Computed values

Crystal  Space group  System  Theory  Ionization potential [eV]
Cd2SnGeN4  Pmn21  (010) surface  r2SCAN+rVV10  4.89
BaSr2AgCdS3F3  No. 115  (116) facet  r2SCAN  4.34